At the PBE0-D3(BJ)//ωB97X-D3(BJ) level, the gas-phase dissociative ionization e⁻ + InMePh → InMe + Ph⁺ + 2 e⁻ (remark: not checked against measurements) shows a thermochemical threshold energy at 0 K of 9.78 eV.
At the ωB97M-V with measured sublimation enthalpies and rev-vdW-DF2's formation energy of the solid level, the reaction 8 Al(CH3CH(CH2)CH3)3(g) + TaCl5(g) → Al3Ta(s) + 5 Al(CH3CH(CH2)CH3)2Cl(g) + 14 CH3C(CH2)CH3(g) + 7 H2(g) (remark: this method missed its lab check) shows a reaction enthalpy at 298 K of 5.56 eV.
At the RPBE level, V(Ta)-Ge(Ta) in WC-type TaN (in the lowest-lying minimum on its diffusion path) (remark: not checked against measurements) shows a local moment on the solute of 0.0 μB and a change in the total moment from the defect of 0.0 μB.
According to rev-vdW-DF2//r2SCAN+rVV10, the reaction [C4H10O3P]* + Mo(cht)(CO)3 → [C4H10O3P]Mo(cht)(CO)2* + CO (Mo(cht)(CO)3 = tricarbonyl(cycloheptatriene)molybdenum) at a full inhibitor layer of butylphosphonic acid (bound by BuPO3H2 + OH* → PC4H10O3* + H2O; 5.4 per nm²) on amorphous Al₂O₃ with 7.2 OH per 100 Å² of surface (1.11 nm² supercell) (remark: not checked against measurements; a higher saddle may lie on the way; from a constrained structure, not a true saddle; one patch of a glass that a learned potential made; the reference layer relaxed to a lower form; the slab has a lower form) has a transition-state energy (relative to the separated reactants) of 2.31 eV and an activation barrier (from the adsorbed state) of 2.97 eV.
At the r2SCAN-D4/SMD//B3LYP-D4 level, the aqueous cleavage of the Sc-O bond of Sc(OH)2(H2O)-OSc(OH)2(H2O) (a cluster model of Sc2O3) by OH⁻ (3 further explicit waters, etchant at 1 mol/L, hydrolysis) (remark: this method missed its lab check; the change with temperature is unreliable; the metal has fewer neighbors than in many solids, so may react far more easily than its film; the metal may hold too few waters; ωB97M-V's barriers on metals are below measured ones; forms with a further bridge, which can be much lower, were left out) shows a log10 of the Eyring rate per bond in s⁻¹ (80 °C, 1 mol/L of etchant) of 5.7.
According to r2SCAN-D4//ωB97X-D3(BJ), the gas-phase dissociative electron attachment e⁻ + Cu(nacnac)(PH3) → Cu(PH3)⁻ (as loosely held pieces) + nacnac (nacnac: N,N'-dimethyl-2,4-pentanediiminato) (remark: not checked against measurements) has a thermochemical threshold energy at 0 K of 3.57 eV.
At the ωB97M-V//ωB97X-D3(BJ) level, the gas-phase dissociative ionization e⁻ + Nb(NtBu)(OH)2 → Nb(OH)2⁺ + NtBu + 2 e⁻ (remark: not checked against measurements) shows a thermochemical threshold energy at 0 K of 11.99 eV.
At the RPBE ΔSCF on r2SCAN+rVV10 geometries level, a Cl atom (bonded to Al, and to Ru of the surface; one of 2 alike) of intact adsorbed AlCl3 on bare Ru(0001) (coverage 0.99 per nm²) (remark: its lab check passed, but had no case like this; at best metastable, as a reacted form is lower) shows a core-level Cl 2p3/2 binding energy (from the Fermi level, calibrated to one measured line) of 198.65 eV.
According to r2SCAN+rVV10, the etch step (*O)3Zr(OH) + HCl(g) → (*O)3ZrCl + H2O(g) (HCl replacing OH; Zr in place of the reacting Si atom) on hydroxylated (101) face of α-cristobalite (SiO₂) bearing 4.9 Q³ silanols per nm² (1.63 nm² surface cell) (remark: the saddle covers only a later part of the step; the saddle may be that of another motion; charges from the smooth valence density) has a Bader charge of the reacting Zr atom at the transition state of 2.59 e, a Bader charge of the reacting O atom at the transition state of -1.34 e, a Bader charge of the reacting Cl atom at the transition state of -0.68 e and a Bader charge of the reacting H atom at the transition state of 0.68 e.
According to PBE0-D3(BJ)//ωB97X-D3(BJ), the gas-phase dissociation GaMeI → GaMe + I (remark: not checked against measurements) has a bond dissociation energy at 0 K of 1.87 eV.
At the DFT-HSE06 level, Hᵢ-O(C) in 4H-SiC (space group P6₃mc) (minimum-energy configuration at every charge state) (remark: it may have changed its form; not checked against measurements) shows a change in formation energy at +2% biaxial strain in the (001) plane (charge +1, Fermi level at the valence band top) of -217 meV.
At the DFT-r2SCAN level, an In atom (neighbours O at 2.16, 2.17, 2.20, 2.25 and 2.26 Å; H at 1.86 Å; nearest metal In at 3.16 Å; 1.86 Å from the defect) at interstitial H (charge -1; as H on metal; nearest metals In at 1.9 Å, In at 2.1 Å, In at 3.0 Å, Zn at 3.3 Å and Ga at 3.6 Å) in non-crystalline In–Ga–Zn oxide with [In]:[Ga]:[Zn] = 4:2:3 (remark: not checked against measurements; a learned potential made the glass; usually not the lowest form at this charge; without the cell's charged background, about 0.2 eV higher per unit of positive charge; with the core hole its sign may differ) shows an initial-state In 1s binding-energy shift (relative to its element's mean in the defect-free film) of -0.32 eV and an initial-state In 1s binding-energy shift (relative to the same atom without the defect) of -0.32 eV.
According to DFT-PBEsol, h-BN-like AlN with 41.7% Sc substitution on the cation sublattice, layers constrained to be planar (film constrained in plane to the (0001) net of the wurtzite phase, equibiaxial strain -3%, alloy modeled by one Al₂₈Sc₂₀N₄₈ SQS) (remark: not checked against measurements) has an energy relative to the wurtzite film of 336.2 meV per formula unit.
According to scalar-relativistic MP2, the N + Na system (two neutral atoms in free space) (most stable electronic state found, E = 0 for the dissociated atoms) (remark: not checked against measurements) has an interaction energy (0.07 Å apart) of 10038.1 eV, an interaction energy (0.1 Å apart) of 5971.3 eV, an interaction energy (0.125 Å apart) of 4188.0 eV, an interaction energy (0.15 Å apart) of 3081.2 eV, an interaction energy (0.2 Å apart) of 1859.4 eV and an interaction energy (0.25 Å apart) of 1230.1 eV.
At the LAK on r2SCAN geometries level, B-doped SiGe (F-43m, 6.25% of Ge sites substituted, 1.5×10²¹ cm⁻³) (neutral dopants arranged periodically in an ordered alloy, fixed undoped r2SCAN cell, without spin-orbit interaction) (remark: not checked against measurements) shows a Fermi level below the valence band edge (undoped host with as many holes in jellium) of 0.440 eV.
According to DFT-r2SCAN, interfacial Ru in the Rh(111)/SiO₂(0001) coincidence interface (crystalline SiO₂, α-quartz structure, O-terminated) (most open Rh site substituted (one solute per 0.81 nm²), 13:4 commensurate cells, misorientation 13.9°, SiO₂ strains -1.5% and -1.5%) (remark: not checked against measurements; an idealized interface, with no sites tried inside the SiO2) has a segregation energy from a substitutional site in bulk Rh (negative if bound) of 0.18 eV.
At the rev-vdW-DF2 level, substitutional As on the Te site in freestanding 2H-MoTe₂ monolayer (remark: a lower bound, as the guest's own compounds aren't counted; not checked against measurements) shows a formation energy when neutral (Mo-rich, with As from solid As) of 0.60 eV and a formation energy when neutral (Te-rich, with As from solid As) of 0.86 eV.
At the transition-state theory on r2SCAN+rVV10 level, the reaction [C2H3O2]* + HfCl4 → Cl* + [C2H3O2]HfCl3* at a full inhibitor layer of acetic acid (bound by AcOH + OH* → C2H3O2* + H2O; 5.6 per nm²), less one molecule per cell, on Cu2O(100) with 5.6 bridging OH per nm² (a model of copper's native oxide) (1.43 nm² cell, gas at 10 Pa) (remark: not checked against measurements; the product can fall back, so it assumes a further step that takes 1 s; with estimated vibrations) shows a log10 of the net rate per site in s⁻¹, ignoring competing reactions (150 °C) of -4.7, a log10 of the net rate per site in s⁻¹, ignoring competing reactions (250 °C) of -3.8 and a log10 of the net rate per site in s⁻¹, ignoring competing reactions (350 °C) of -3.2.
At the r2SCAN+rVV10 level, the reaction SiHCl3(g) → SiHCl2* + Cl* (dissociative adsorption) at two neighbouring rebonded atoms at a step's foot (bare Ge and bare Ge) on otherwise H-covered Si(001)-2×1 with rebonded SB steps (4.73 nm² cell) shows a zero-point correction to the activation barrier (from the adsorbed state) of -0.02 eV, a zero-point correction to the transition-state energy (relative to the separated reactants) of -0.02 eV, a zero-point correction to the adsorption energy before reaction of 0.01 eV and a zero-point correction to the reaction energy (from the separated reactants to the product) of 0.01 eV.
At the HISS level, interstitial H in amorphous In-Ga-Zn-O with an In:Ga:Zn atomic ratio of 3:1:2 (number of atoms: 168, sample index: 2, Fermi level: CBM, reference: ½H₂) (remark: a learned potential made the glass; the activation energy is too high, to judge by measurements; the highest saddle's energy is only estimated) shows a lowest formation energy plus long-range migration barrier (charge +1) of 0.39 eV.
According to scalar-relativistic r2SCAN, the Zn + Rh system (two neutral atoms in free space) (μ < 0 if Rh is δ−, lowest-energy electronic solution found) has a dipole moment (0.7 Å apart) of 1.54 D, a dipole moment (0.8 Å apart) of 1.68 D, a dipole moment (0.9 Å apart) of 1.51 D, a dipole moment (1 Å apart) of 1.16 D, a dipole moment (1.1 Å apart) of 0.91 D and a dipole moment (1.2 Å apart) of 1.18 D.
According to CCSD(T)//ωB97X-D3(BJ), the GeFCl + F⁺ + 2e⁻ channel in the electron ionization of gas-phase GeF₂Cl (remark: not checked against measurements) has a thermochemical threshold energy at 0 K of 20.37 eV.
At the rev-vdW-DF2 level, Al(CH₃)₃ adsorbed on the Al/Ni-terminated (110) surface of NiAl at an acetylacetonate precoverage of 1.2 nm⁻² (1.64 nm² cell, acac: acetylacetonate) shows a net Bader charge on the adsorbate of -0.17 e, a work function change on adsorption of 0.13 eV and a highest harmonic wavenumber of the adsorbate of 3009 cm-1.
According to DFT-r2SCAN, C(O) in monoclinic Ga₂O₃ (O site, CN = 4 (Ga), d_avg = 2.01 Å, M = 1 μB (q = -1), 0 μB (q = -2), metastable at q = -1) (remark: this method missed its lab check) has a transition level above valence band (-1/-2) of 2.50 eV and a transition level below conduction band (-1/-2) of 0.52 eV.
At the ωB97X-D3(BJ) level, gaseous GaMe(OMe)⁺ (singlet, cation of: methoxo(methyl)gallium) shows a Ga-C distance (center to ligand) of 1.903 Å, a Ga-O distance of 1.684 Å and a C-Ga-O angle of 172 degrees.
According to DFT-r2SCAN, a Ga atom (neighbours O at 1.78, 1.81 and 1.87 Å; nearest metal Ga at 2.80 Å; 1.93 Å from the defect) at an O vacancy (charge +1; the missing O was bonded to 3 Ga; nearest metals Ga at 1.7 Å, Ga at 1.9 Å, Ga at 2.3 Å, In at 3.5 Å and Ga at 3.7 Å) in amorphous In-Ga oxide (In:Ga = 1:5) (remark: a learned potential made the glass; this form is never the stable one in HSE06) has a net s spin on the atom (in its PAW sphere) of 0.032 electrons, a net p spin on the atom (in its PAW sphere) of 0.064 electrons and a net d spin on the atom (in its PAW sphere) of 0.018 electrons.
At the B2GP-PLYP-D3(BJ)//ωB97X-D3(BJ) level, gaseous Ir(NMe2) (name: (dimethylamido)iridium) (remark: not checked against measurements; a ground state's spin is unsure) shows an adiabatic ionization energy of 7.16 eV.
At the r2SCAN+rVV10//rev-vdW-DF2 level, loss of one Br atom from adsorbed SiBrCl to the surface, forming SiCl* and Br*, on Si-terminated TaSi₂(101̄2) (remark: the same calculation in rev-vdW-DF2 missed its lab check) shows an activation barrier from the adsorbed reactant of 0.17 eV.
According to transition-state theory on rev-vdW-DF2//r2SCAN+rVV10, the reaction SiH4 → SiH3* + H* on clean Si(100)-p(2×2) with buckled dimers (1.18 nm² supercell, gas pressure 10 Pa) (remark: this method missed its lab check on sticking probabilities; a lower path may exist) has a Arrhenius activation energy of the reaction from the adsorbed state (250 °C) of 0.30 eV, a log10 of the rate constant of the reaction from the adsorbed state in s⁻¹ (250 °C) of 9.2, a log10 of the reverse rate constant in s⁻¹ (250 °C) of -5.9 and a log10 of the reaction probability per collision (250 °C) of -2.7.
According to LAK on r2SCAN geometries, an O atom (neighbours Zn at 1.95 Å (which has 4 O), Zn at 1.96 Å (4 O), Zn at 1.97 Å (4 O), In at 2.11 Å (6 O); 2.91 Å from the defect) at an O vacancy holding one H (charge +1; as H on metal; the missing O was bonded to 2 In and 2 Zn; nearest metals Zn at 1.8 Å, In at 2.2 Å, Zn at 2.6 Å, In at 3.1 Å and Ga at 3.1 Å) in non-crystalline In–Ga–Zn oxide with [In]:[Ga]:[Zn] = 3:1:1 (remark: such values missed their lab check; a learned potential made the glass) has a quadrupole coupling C_Q of ¹⁷O of 2.78 MHz and a field-gradient asymmetry η of 0.27.
At the harmonic transition-state theory on rev-vdW-DF2 level, the elementary step CCCHCO* + * → CHCO* + C2* on Mo(110) (remark: this method missed its lab check on barriers) shows a log10 of the forward rate constant in s⁻¹ (200 °C) of 5.5, a log10 of the forward rate constant in s⁻¹ (300 °C) of 6.8, a log10 of the forward rate constant in s⁻¹ (400 °C) of 7.8 and a log10 of the backward rate constant in s⁻¹ (300 °C, per site at unit coverages) of 0.7.
According to r2SCAN ΔSCF, Nᵢ-Hᵢ in monoclinic HfO₂ (space group P2₁/c) (charge +2, atom: N with 1 H at 1.03 Å, 2 O at 1.44 to 1.45 Å and 3 Hf at 2.45 to 2.93 Å, part of the defect) (remark: such values missed their lab check) has a core-level N 1s binding-energy shift (relative to N on O's site at charge -1) of 7.83 eV, an initial-state part of the N 1s shift (relative to N on O's site at charge -1) of 6.97 eV and a final-state (screening) part of the N 1s shift (relative to N on O's site at charge -1) of 0.86 eV.